formula; symmetry; case; functional; remark; result
interstitial H at the Σ5 (310)[001] symmetric tilt grain boundary in fluorite NiSi2; -; one solute per 0.92 nm² of boundary area; r²SCAN; not checked against measurements; segregation energy at the most stable site, relative to an interstitial site in bulk NiSi2 (negative = favourable) -1.26 eV
gas-phase reaction Ta(NtBu)(NH2)3 → Ta(NtBu)(NH2)2 + NH2; -; -; a collision-limit estimate on ωB97M(2)//PBE0-D3(BJ); not checked against measurements; "log10 of the upper-bound first-order rate constant (s⁻¹) in the high-pressure limit at 200 °C -28.5; log10 of the upper-bound first-order rate constant (s⁻¹) in the high-pressure limit at 300 °C -20.3; log10 of the upper-bound first-order rate constant (s⁻¹) in the high-pressure limit at 400 °C -14.5"
InGaZnO4; P2/m, monoclinic; Cr replacing Ga, ordered cations, spin moment of 1 μB in the +2 charge state and 2 μB in the +1 charge state; DD-r2SCAN; -; "configuration coordinate displacement ΔQ for the +2/+1 transition 2.30 amu^½ Å; ΔR_max between charge states +2 and +1 0.15 Å"
V_O near the a-SiO2/a-InGaZnO4 interface; -; with the Fermi level at the a-InGaZnO4 VBM and O2 molecules as reference state, 1.5 Å into a-SiO2 from interface 2, 2 silicon neighbors; HSE06; "one site in one model; includes a wider rearrangement of the stack; the carrier is trapped on other atoms nearby; a lower state of another sort isn't counted; not converged with the cell's size; not checked against measurements"; ΔHf (q = 0) 4.70 eV
the gas-phase dissociative electron attachment e⁻ + iPrOH → OiPr + H⁻; -; parent molecule: isopropanol; CCSD(T)//ωB97X-D3(BJ); not checked against measurements; thermochemical onset at 0 K 3.78 eV
isolated system of one neutral lithium atom and one neutral calcium atom; -; lowest state found, E(AB) − E(A) − E(B); scalar-relativistic CCSD(T); not checked against measurements; "two-body interaction energy at 0.07 Å separation 7773.5 eV; two-body interaction energy at 0.1 Å separation 4625.3 eV; two-body interaction energy at 0.125 Å separation 3269.4 eV; two-body interaction energy at 0.15 Å separation 2435.4 eV; two-body interaction energy at 0.2 Å separation 1495.5 eV; two-body interaction energy at 0.25 Å separation 986.5 eV"
Ru2Si; Pnma, orthorhombic; -; r2SCAN + Boltzmann transport; "this method missed its lab check; the mean free path is too short for Boltzmann transport to be reliable"; "electron mean free path λ along a at 295 K, from the ρλ product and the phonon-limited resistivity 2.73 nm; λb at 295 K, electron mean free path from (ρλ)_b/ρph,b 3.53 nm; electron mean free path in the c direction at 295 K, as the ρλ product over the electron-phonon resistivity 3.09 nm; current-weighted electron mean free path along the a axis at 295 K 3.20 nm; electron mean free path along [010], weighted by contribution to the current, at 295 K 4.16 nm; current-weighted average electronic mean free path in the c direction at 295 K 3.55 nm"
Si; -; W interstitial defect, net spin moment: 1 μB for charge +1, 0 μB for charge 0; DD-r2SCAN; such values missed their lab check; "Franck–Condon relaxation energy in charge state +1 after a vertical transition from charge state 0 0.08 eV; Huang–Rhys factor S for relaxation in charge state +1 from the geometry of charge state 0 3.4; effective harmonic phonon energy of the q = +1 potential energy curve in the +1/0 configuration coordinate diagram 25 meV; Franck–Condon relaxation energy in charge state 0 after a vertical transition from charge state +1 0.09 eV; Huang–Rhys factor S for relaxation in charge state 0 from the geometry of charge state +1 3.2; effective harmonic phonon energy of the q = 0 potential energy curve in the +1/0 configuration coordinate diagram 27 meV"
sapphire (Al2O3); -; defect pair of interstitial O and interstitial O, charge -1, spin 1/2, about C1 symmetry, nucleus: O with 4 Al at 1.81 to 2.03 Å, 4.05 Å from the atom with the most spin; DD-PBE0 on HSE06 geometries; this charge is never the stable one; "isotropic ¹⁷O hyperfine constant A_iso -24.7 MHz; axial component of the ¹⁷O hyperfine tensor, (A∥ − A_iso)/2 -6.32 MHz; eQV_zz/h at the ¹⁷O nucleus 1.97 MHz; net spin within the atom's Voronoi cell 0.034 electrons"
gaseous VOBr; -; name: bromooxovanadium; B2GP-PLYP-D3(BJ)//ωB97X-D3(BJ); the singlet is spin-contaminated, so the true gap is probably about twice this; electronic energy difference (singlet minus triplet) 0.33 eV
the reaction star-C4* → CCC* + C* on Si-terminated NbSi2(10-12); -; star-C4: three bare carbon atoms around a fourth; harmonic transition-state theory on optB88-vdW//rev-vdW-DF2; "the same calculation in rev-vdW-DF2 missed its lab check on barriers; the surface itself rearranges"; "log10(kf/s⁻¹) at 200 °C 4.8; log10(kf/s⁻¹) at 300 °C 6.3; log10(kf/s⁻¹) at 400 °C 7.4"
the reaction BBB* → B2* + B* on Ru(0001); -; -; rev-vdW-DF2; this method missed its lab check; activation barrier relative to the adsorbed reactant 0.82 eV
gas-phase reaction MoO2Br → MoOBr + O; -; -; r2SCAN+rVV10//PBE0-D3(BJ); not checked against measurements; enthalpy change for the reaction at 298 K 634.2 kJ/mol
gas-phase reaction BMe2Cl → BMe2 + Cl; -; -; CCSD(T)//PBE0-D3(BJ); not checked against measurements; bond dissociation enthalpy at 298 K 516.7 kJ/mol
dissociative electron attachment to gas-phase In(NH2)3 producing In(NH2)2⁻ and NH2; -; -; ωB97M-V//ωB97X-D3(BJ); not checked against measurements; thermochemical onset at 0 K 1.27 eV
ZrBi2; Pnnm, orthorhombic; geometry optimized at the r²SCAN level, axis convention c < a < b; PBEsol; without dispersion, so weakly bound layers or chains may lie too far apart; average carrier speed at the Fermi level 3.50 ×10⁵ m/s
4H-SiC; -; defect pair of a H interstitial defect and O replacing C, energetically preferred configuration in each charge state; HSE06; not checked against measurements; "change in charged-state formation energy at EF = VBM, q = -1, hydrostatic ΔV/V = -1.5% 102 meV; change in charged-state formation energy at EF = VBM, q = -1, hydrostatic ΔV/V = +1.5% -107 meV; strain-induced shift in formation energy under -2% in-plane biaxial strain on (001), q = -1, EF = E_VBM -186 meV; strain-induced shift in formation energy under +2% in-plane biaxial strain on (001), q = -1, EF = E_VBM -145 meV; strain-induced shift in formation energy for the lowest-energy defect orientation, uniaxial stress along [100], -1% strain, q = -1, EF = E_VBM -167 meV; strain-induced shift in formation energy for the lowest-energy defect orientation, uniaxial stress along [100], +1% strain, q = -1, EF = E_VBM -82 meV"
gas-phase dissociation Nb(O)Me2 → NbMe2 + O; -; -; ωB97M-V//ωB97X-D3(BJ); not checked against measurements; BDE(0 K) 7.66 eV
Ni3Al; Pm-3m, cubic; B diffusing interstitially, p(B2H6) = p(H2) = 1 bar, assuming a dilute solution and no compound formation; r2SCAN + harmonic transition-state theory; "not checked against measurements; run without spin, though r2SCAN would give the crystal moments; beyond the dilute limit, so only a formal value"; "base-10 logarithm of the permeability in atoms per meter per second at 100 °C 6.6; base-10 logarithm of the permeability in atoms per meter per second at 400 °C 16.1; base-10 logarithm of the permeability in atoms per meter per second at 800 °C 20.7"
In-Ga-Zn oxide (amorphous, 2:1:1 metal atomic ratio); -; "In atom (neighbours O at 2.08, 2.09, 2.12, 2.17 and 2.22 Å; nearest metal Zn at 3.02 Å; 2.47 Å from the defect) at an O vacancy (charge +2; the missing O was bonded to 2 In and 2 Ga; nearest metals In at 2.2 Å, In at 2.5 Å, Ga at 2.5 Å, Ga at 2.6 Å and In at 3.0 Å)"; LAK on r2SCAN geometries; "such values missed their lab check, which had only other elements; a learned potential made the glass; includes a lasting rearrangement of the glass"; "¹¹⁵In C_Q -163 MHz; asymmetry parameter η of the electric field gradient tensor 0.15"
methylated amorphous SiO2 (a model of SiOCH), with 2.8 Si-CH3 and 1.4 OH per nm²; -; "TaCl5 adsorbed on a full inhibitor layer of (dimethylamino)trimethylsilane (bound by SiMe3(NMe2) + H* → SiC3H9* + C2H7N; 0.7 per nm²), 1.45 nm² cell"; optB88-vdW//r2SCAN+rVV10; "not checked against measurements; one patch of a glass that a learned potential made; the slab may have a lower form"; molecular adsorption energy (negative if bound) -0.71 eV
F at the Σ11 (113)[1-10] symmetric tilt grain boundary in fcc Rh; -; on Rh sites, solute coverage 1.19 atoms/nm²; LAK + Landauer transport; "the same calculation in r2SCAN missed its lab check on pure metals' clean boundaries; may not be converged"; "additional specific resistance due to the solute 0.055 fΩ m²; areal resistance 0.241 fΩ m²; ⟨R⟩, average electron reflection probability 36.4 %; Landauer conductance per unit area 1.513 ×10¹⁵ S/m²"
orthorhombic antipolar Hf0.5Zr0.5O2 (space group No. 61, Pbca) containing magnesium on 3.12% of its cation sites and charge-balancing oxygen vacancies on 1.56% of its O sites; -; Zr16Hf15MgO63 SQS supercell, one configuration, matched to the polar phase's (111) plane at -1% biaxial strain, own lowest-energy orientation; HSE06 on r2SCAN+rVV10 geometries; not checked against measurements; calculated Eg (counting any defect levels) 5.47 eV
PF adsorbed on Si-terminated IrSi(011) (axes b < a < c); -; -; RPBE//rev-vdW-DF2; the same calculation in rev-vdW-DF2 missed its lab check; formation energy relative to HF(g), PH3(g) and H2(g) -1.01 eV
amorphous In-Ga-Zn oxide (In:Ga:Zn = 2:2:1); -; Zn atom (bonded to 5 O at 2.02 to 2.47 Å), defect-free, quenched sample 4; r²SCAN; "such values missed their lab check; a learned potential made the glass"; "zinc-67 quadrupolar coupling C_Q 5.8 MHz; asymmetry parameter η of the electric field gradient tensor 0.66"
glassy Si4O5N2; -; one Ar atom, site of lowest insertion energy in one supercell, nearest atom of the unperturbed glass 3.21 Å from its center, tightest contact Ar–O 3.22 Å, thermal motion neglected; r2SCAN+rVV10; a learned potential made the glass; "highest harmonic frequency of the guest (host atoms fixed) 100 1/cm; 2nd highest harmonic frequency of the guest (host atoms fixed) 50 1/cm; harmonic wavenumber ν̃ of the 3rd highest guest mode in a rigid glass matrix 40 1/cm"
non-crystalline In2O3; -; In atom (bonded to 6 O at 2.06 to 2.37 Å), pristine, quenched model 2; HSE06 on r2SCAN geometries; "such values missed their lab check, which had only other elements; a learned potential made the glass"; ¹¹⁵In C_Q 212 MHz
Cl-covered Si0.5Ge0.5(100) surface (2×1, 1 Cl on each dimer atom); -; "etch step (*Ge)(*Si)GeCl2 + Cl2(g) → (*Si)GeCl3 + *GeCl (Cl2 breaking the Ge-Ge back bond; once the site has reacted with 1 Cl2), at the Ge that starts bonded to Cl at 2.18, Cl at 2.27, Si at 2.44 and Ge at 2.52 Å, whose 2.52 Å bond breaks, 1.22 nm² cell"; r2SCAN+rVV10; "includes the strain of a crowded layer; one random arrangement of the alloy"; "change in outward dipole moment per cell from the initial surface to the transition state -0.02 e Å; change Δp in the outward component of the cell's electric dipole moment from the starting surface to the final state with products adsorbed -0.15 e Å"
AlHCl2(ads) on IrAl(110) with Al/Ir termination; -; -; detailed balance with unit sticking on r2SCAN+rVV10//rev-vdW-DF2; "the same calculation in rev-vdW-DF2 missed its lab check on binding energies; a bond is so stretched that an adsorbate may be little more than its pieces"; "log10 k_des (s⁻¹) at 200 °C -19.0; log10 k_des (s⁻¹) at 300 °C -12.9; log10 k_des (s⁻¹) at 400 °C -8.5"
Al(CH3)Cl adsorbed on the Cu (111) facet; -; -; optB88-vdW//rev-vdW-DF2; the same calculation in rev-vdW-DF2 missed its lab check; ΔEf [Al(s), CH4(g), HCl(g), H2(g) reference] -1.63 eV
InAs; -; F replacing As, charge-neutral defect, F relaxed from the lattice site to an interstitial-like position next to a vacancy; HSE06 (partly with r2SCAN force constants) + T-matrix and Boltzmann transport; "the same calculation in r2SCAN missed its lab check; rough, as a distortion around the defect is nearly unstable"; "threshold defect concentration (10% decrease in lattice thermal conductivity κ_lat, 300 K) 2.8e+18 cm^-3; threshold defect concentration (50% decrease in lattice thermal conductivity κ_lat, 300 K) 4.6e+19 cm^-3"
cubic diamond (C); -; defect pair of a Si substitutional and a N substitutional, energetically preferred configuration in each charge state; HSE06; -; "defect relaxation volume for q = 0 10.1 Å3; biaxial strain coefficient of the defect formation energy ((001) plane, tensile positive), lowest value over all orientations, charge state 0 -565 meV/%; upper bound over defect orientations of the formation energy change per unit tensile biaxial strain in the (001) plane, defect charge 0 -436 meV/%; strain derivative of the defect formation energy for uniaxial stress along [110] (tensile strain positive), charge state 0, minimum over defect orientations -368 meV/%; strain derivative of the defect formation energy for uniaxial stress along [110] (tensile strain positive), charge state 0, maximum over defect orientations -189 meV/%"